Computed values

When Ba4PdIn [C2/c] is calculated with DFT-r2SCAN, the average net Bader charge per Ba atom is 0.90 e, the average net Bader charge per Pd atom is -1.51 e and the average net Bader charge per In atom is -2.11 e.